| Crystal | Space group | System | Method | Remark | Result |
|---|---|---|---|---|---|
| Si–Si oxidation reaction between the HO₂⁻ anion and the Si(OH)₃–Si(SiH₃)₃ molecular cluster model of silicon in water | - | microsolvated by 3 additional H2O, c(etchant) = 1 mol/L, oxidation in multiple steps | LC-ωPBE-D3(BJ)/SMD//B3LYP-D4 | this method missed its lab check | Gibbs free energy of the reactant complex relative to the separated reactants at 25 °C -21.6 kJ/mol; Gibbs energy of activation for TS1 measured from the separated reactants (Si-O formation and H transfer, 25 °C) 25.3 kJ/mol; free energy of the adduct intermediate relative to the isolated reactants at 25 °C 7.5 kJ/mol; Gibbs free energy of TS2 (Si–O formation, Si–Si and O–O cleavage, H transfer) relative to the separated reactants at 25 °C 37.7 kJ/mol; relative Gibbs energy of the post-reaction complex (25 °C, separated reactants as zero) -510.6 kJ/mol |
| gaseous NbCl5(NHMe2) | - | name: pentachloro(dimethylamine)niobium | ωB97X-D3(BJ) | - | ∠(Cl–Nb–N)_max 174 degrees |
| InAlP2 | P-4m2 | vanadium (V, which isn't a vacancy) on Al's site | HSE06 | this method missed its lab check | highest thermodynamically stable charge state 0.00 e; q_min (lowest stable charge state) -1 e |
| Cu2Al3 | P-3m1 | free-standing 1.06 nm diameter [2-1-10] nanowire, 25 atoms per repeat, as Al15Cu10, 300 K, current along the wire | RPBE on rescaled r2SCAN geometries | not checked against measurements; run without spin, though it may be magnetic | ballistic quantum conductance at ΔEF = -0.2 eV 8.24 G₀; ballistic quantum conductance at ΔEF = -0.1 eV 7.81 G₀; ballistic quantum conductance at ΔEF = +0.1 eV 7.92 G₀; ballistic quantum conductance at ΔEF = +0.2 eV 8.03 G₀ |
| reaction Mo((CH3)3CN)2Cl2* + O* → Mo(CH3C(CH2)(CH3)N)((CH3)3CN)Cl2* + OH* on Mo(110) precovered with 9.1 O per nm² | - | supercell area of 1.75 nm² | rev-vdW-DF2 | this method missed its lab check on clean surfaces' barriers; an adsorbed state may be short-lived; it may split as it lands | ΔE‡ from the separately adsorbed reactants 1.68 eV |
| hydroxylated monoclinic ZrO2(001), with 7.5 bridging OH per nm² | - | N atom (in C6H17HfN2O; bonded to 2 C and Hf; one of 2 alike) of the adsorbed product of the step O-Hf(NEtMe)3* + H2O → O-Hf(NEtMe)2(OH)* + HNEtMe (earlier: Hf(NEtMe)4 binds at O-H and loses NEtMe as HNEtMe), coverage 0.93 per nm² | PBEsol ΔSCF on r2SCAN+rVV10 geometries | not checked against measurements; the product may have lower forms | N 1s core-electron binding energy (CEBE) relative to that of N with 2 C and one Hf as bonded neighbors in the free TEMAH molecule -0.64 eV |
| In-Ga-Zn oxide (amorphous, 2:1:3 metal atomic ratio) | - | In atom (bonded to 6 O at 2.10 to 2.44 Å), undefected host, quenched structure no. 7 | r2SCAN | such values missed their lab check, which had only other elements; a learned potential made the glass | ¹¹⁵In C_Q 186 MHz; electric field gradient asymmetry parameter 0.61 |
| amorphous Ga-Zn oxide (Ga:Zn = 5:1) | - | Ga atom (bonded to 4 O; 2.93 Å from the defect) at an O vacancy (charge 0; the missing O was bonded to 3 Ga; nearest metals Ga at 1.5 Å, Ga at 1.7 Å, Ga at 2.9 Å, Ga at 3.0 Å and Zn at 3.5 Å) | r2SCAN | such values missed their lab check; a learned potential made the glass | quadrupole interaction constant C_Q of the ⁷¹Ga nucleus 8.9 MHz; electric field gradient asymmetry parameter 0.57 |
| θ-Al2O3 | C2/m | vacancy of Al next to interstitial H, charge -2, Cs symmetry | HSE06 at r2SCAN's lattice | - | H–O bond length at the defect (100-site supercell, single k-point) 0.960 Å; H···O distance from the defect's H to the nearest acceptor it faces (100-site supercell, single k-point) 2.193 Å |
| SiO₂ on strained Si₀.₅Ge₀.₅(001) lattice-matched in plane to Si | - | O atom (bonded to 2 Si at 1.60 to 1.63 Å with an angle of 143°; 2.6 Å from the defect's centre; 1.3 Å into the Si0.5Ge0.5 from the interface) at interstitial H (charge +1; 1.8 Å into the Si0.5Ge0.5 from the interface) in a stack | r2SCAN ΔSCF on HSE06 geometries | atoms' shifts narrowly missed their lab check; one small model of the interface; the alloy is an ordered stand-in; includes a wider rearrangement of the stack | ΔEB(O 1s) relative to the same atom in the defect-free system 0.81 eV |
| initially bare ZrN(100), after replacing 4.8 N per nm² by 3 Cl each | - | reaction N(surface) + 3/2 Cl2(g) → 3 Cl(surface) + 1/2 N2(g), 0.84 nm² cell | r2SCAN+rVV10 | not checked against measurements; a rebuilt layer, which a real surface needn't reach | mean reaction energy between zero coverage and this coverage -5.43 eV |
| an extra O atom in amorphous Ti60Ni40 | - | in one cell, at the most stable site, with nearby atoms Ti 1.99, Ti 2.07, Ti 2.07, Ti 2.11, Ti 2.14, Ti 2.19 Å away, without zero-point energy | r2SCAN | not checked against measurements; a learned potential made the glass | solution energy E_sol at the lowest-energy site (per atom, referenced to triplet O₂ gas) -5.92 eV |
| beta-N₄Si₃ | - | Re(Si) center, charge 0, spin 1/2, about Cs symmetry, nucleus: Si with 4 N at 1.71 to 1.75 Å, 2.98 Å from the atom with the most spin, mean of 2 alike | HSE06 | the isotropic part lacks core polarization | smallest-magnitude principal value of the ²⁹Si hyperfine tensor -0.04 MHz; intermediate-magnitude principal value of the ²⁹Si hyperfine tensor -1.00 MHz; largest-magnitude principal value of the ²⁹Si hyperfine tensor -3.42 MHz |
| reaction Rh(MeCp)(chd)* + H* → Rh(chd)* + MeCpH* on Rh(100) | - | MeCpH: 1-methylcyclopentadiene, chd: 1,3-cyclohexadiene | harmonic transition-state theory on rev-vdW-DF2 | this method missed its lab check on barriers; the path may rise further; only an estimate, as no saddle converged | log10 kb (s⁻¹ per site, unit coverages) at 300 °C -5.9 |
| reaction SiH₂Cl₂* → SiHCl₂* + H* on Si-terminated TaSi₂(101̄2) precovered with 7.9 CH₃O per nm² | - | supercell area of 1.53 nm² | rev-vdW-DF2 | this method missed its lab check on clean surfaces' barriers; the layer has a lower arrangement that the search missed; the surface itself rearranges; counts from the reactant's rearranged layer; the top may be too high, as its layer is in a higher form than the reactant's; the search may have missed a lower arrangement of the layer; may include a further rebuilding of the surface; the barrier may be too low, as DFT didn't follow the whole path | apparent activation barrier, referenced to the gas-phase reactant 0.42 eV |
| Ta solute at the fcc Ir Σ3 (112)[11̄0] STGB | - | dopant on Ir site, 2.76 dopant atoms/nm² | r2SCAN | the solute's site lies off the boundary plane | nearest-neighbour Ta–Ir spacing (minimum) 2.69 Å; Ta solute Bader net charge 1.77 e; extra boundary-normal displacement of the grains compared with the clean boundary (positive = expansion) 0.03 Å |
| a single Al adatom at an A step (with a square microfacet) of Mg(0001) | - | - | transition-state theory on RPBE with r2SCAN+rVV10's prefactor | the same calculation in r2SCAN+rVV10 missed its lab check on barriers; the adatom is metastable, as it's lower once it enters or rearranges the surface; only a scale, as the barrier is under 3 kT | k_terrace per path for hopping (T = 25 °C) 1.7e+11 s⁻¹; k_terrace per path for hopping (T = 100 °C) 2.9e+11 s⁻¹; k_terrace per path for hopping (T = 250 °C) 5.4e+11 s⁻¹; k_terrace per path for hopping (T = 400 °C) 7.6e+11 s⁻¹ |
| H₃PO₄-induced Ge–O bond scission in GeF₃-OSi(OH)₃ (a cluster representing germanium silicate) in water | - | 1 M etchant, 3 more waters treated explicitly, associative channel | r2SCAN-D4/SMD//B3LYP-D4 | this method missed its lab check | ΔG‡(25 °C, largest rise from reactants or any earlier minimum) 54.5 kJ/mol; per-bond log10 TST rate (rate in s⁻¹) for 1 M etchant at T = 25 °C 3.2 |
| gaseous P(NH2)(NHtBu)2 | - | name: aminobis(tert-butylamino)phosphine | G0W0@ωB97X-D3(BJ)//ωB97X-D3(BJ) | - | electron binding energy of occupied level 1, numbered downward from the highest with degenerate levels taken together 8.1 eV; electron binding energy of occupied level 2, numbered downward from the highest with degenerate levels taken together 8.6 eV; electron binding energy of occupied level 3, numbered downward from the highest with degenerate levels taken together 9.4 eV; electron binding energy of occupied level 4, numbered downward from the highest with degenerate levels taken together 11.1 eV; electron binding energy of occupied level 5, numbered downward from the highest with degenerate levels taken together 11.6 eV; electron binding energy of occupied level 6, numbered downward from the highest with degenerate levels taken together 12.0 eV |
| Mn diffusion along the Σ27 (115)[1-10] symmetric tilt grain boundary in fcc Cu | - | - | PBEsol | the same calculation in r2SCAN missed its lab check; may depend on the cell's width | Em(Mn_i) along [552̄], interstitial or interstitialcy 1.02 eV |
| α-cristobalite SiO₂ (101) with silanol number αOH = 4.9 nm⁻² (single silanols) | - | Mg atom (in C5H5MgO3; bonded to C, and to 4 O of the surface) of the adsorbed product of the step O-Mg(C5H5)* + O3 → O-Mg(C5H5O3)* (earlier: MgCp2 binds at O-H and loses Cp as CpH), θ = 0.61 nm⁻² | r2SCAN on r2SCAN+rVV10 geometries | the product may have lower forms | Bader atomic charge q(Mg) in the electronic ground state 1.66 e; QTAIM charge of Mg in the presence of the core hole, including the hole's charge 2.11 e; gain in QTAIM electron population of the adsorbate due to the core hole (exaggerates the charge transfer) 0.21 |
| zinc blende AlN co-doped with 12.5% Be and 12.5% Hf on the cation sites | - | 0 GPa, Al₃₆Be₆Hf₆N₄₈ quasirandom supercell, single configuration | LDA | not checked against measurements | cell length a 4.367 Å |
| short-circuited TiN(111)/Hf₀.₅Zr₀.₅O₂(001)/TiN(111) capacitor with a polar Pca2_1 film and N-terminated electrodes | - | 8 cation planes thick, ordered alloy, rock-salt TiN strained to fit the film, abrupt single-domain model, polarization counted from cubic fluorite, with 1 O removed for each outermost cation at its top interface, polarized toward the top interface | LDA on r2SCAN+rVV10 geometries | not checked against measurements; an electrode reconstructed | out-of-plane electric field E_film (negative if opposed to the polarization P) -4.3 MV/cm |
| fluorinated monoclinic HfO2(-111), with 18.3 F per nm² | - | ligand transfer F* + PCl3 → Cl* + PFCl2, which hands Cl to a top Hf atom (originally bonded to 5 F and 3 O), 1.31 nm² cell | ωB97M-V//r2SCAN+rVV10 | r2SCAN+rVV10 missed its lab check on barriers; a lower path may exist; the starting site has a lower form; the surface is metastable, as it has a lower form | activation energy from the adsorbed state 1.56 eV; ETS relative to the separated reactants 0.98 eV; reverse reaction barrier with the products still adsorbed 1.00 eV |
| amorphous In-Zn mixed oxide with a molar In-to-Zn ratio of 5:1 | - | O atom (bonded to 4 In; 3.61 Å from the defect) at an O vacancy (charge +2; the missing O was bonded to 4 In; nearest metals In at 2.1 Å, In at 2.4 Å, In at 2.6 Å, In at 3.1 Å and In at 3.1 Å) | r2SCAN | such values missed their lab check; a learned potential made the glass | ¹⁷O quadrupole coupling constant (C_Q) -2.84 MHz; electric field gradient asymmetry parameter 0.87 |
| hydroxylated rutile SnO₂(110) with terminal OH groups at 4.7 per nm² and bridging OH groups at 4.7 per nm² | - | F atom (in F5W; bonded to W; accepting an H bond from O; one of 4 alike) of the adsorbed product of the step O-H* + WF6 → O-WF5* + HF, θ = 0.78 nm⁻² | r2SCAN+rVV10 | the product may have lower forms | F–W bond length 1.88 Å; H-bond distance as acceptor, measured to the H on the donor O 1.94 Å; height h above the top non-H atom of the adsorbate-free slab 2.0 Å |
| gas-phase reaction MoCp2 + Si(OOH)(OSiH3)3 → MoH(OOSi(OSiH3)3)Cp2 | - | second reactant: a molecular model of a hydroperoxide; surface modeled: silica | ωB97M-V//ωB97X-D3(BJ) | not checked against measurements | H(TS) − H(separated reactants) at 298 K on the triplet (S = 1) surface 43.3 kJ/mol |
| an O vacancy with 2 N in place of 2 O beside it near the interface of amorphous SiO2 on amorphous InGaZnO4 | - | 1.3 Å into the amorphous InGaZnO4 from interface 1 | HSE06 | one site in one model; the defect moves or rebonds away from this site; this method missed its lab check | isotropic part of the 14N hyperfine tensor at the atom with the largest spin, charge state +5 49.3 MHz |
| Ru-for-Te substitution in a freestanding 2H-phase MoTe₂ monolayer | - | - | rev-vdW-DF2 | a lower bound, as the guest's own compounds aren't counted; not checked against measurements | neutral-state formation energy at Mo-rich chemical potentials, with hexagonal close-packed ruthenium as the Ru source 3.22 eV; neutral-state formation energy at Te-rich chemical potentials, with hexagonal close-packed ruthenium as the Ru source 3.49 eV |
| substitutionally Ge-doped MgZnO₂ (Pmc21, 12.5% of Zn sites, 2.6×10²¹ cm⁻³) | - | ordered alloy host, neutral dopants in a periodic supercell, lattice fixed at undoped r2SCAN values, Cs site, without spin-orbit coupling | LAK on r2SCAN geometries | not checked against measurements; the host is distorted throughout the cell; another form is close in energy, and other methods may prefer it; the conduction band edge is ill-defined | energy shift on doping of the lowest component of the split conduction band minimum -1.760 eV; spectral weight of the lowest CBM-derived level 37 %; energy shift on doping of the second-lowest component of the split conduction band minimum 0.894 eV; spectral weight of the second-lowest level of the split conduction band edge 55 % |
| amorphous HfO₂ film on amorphous In₃GaZn₂O₈ | - | O atom (bonded to 3 Ga at 1.87 to 2.00 Å and 1 Zn at 2.29 Å; 2.5 Å from the defect's centre; 4.9 Å into the amorphous In3GaZn2O8 from the interface) at an O vacancy with added F (charge +1; 2.8 Å into the amorphous In3GaZn2O8 from the interface) in a stack | HSE06 | one small model of the interface | O IAO charge (ground state) -0.80 e |
| non-crystalline Sc₂O₃ | - | one He atom, min.-energy site, 1 cell, d(center–nearest atom) = 2.06 Å in pristine glass, min. contact d(He···Sc) = 2.29 Å | r2SCAN on r2SCAN+rVV10 geometries | not checked against measurements; a learned potential made the glass | energy of solution from the gas phase (negative if energetically favourable) 0.53 eV |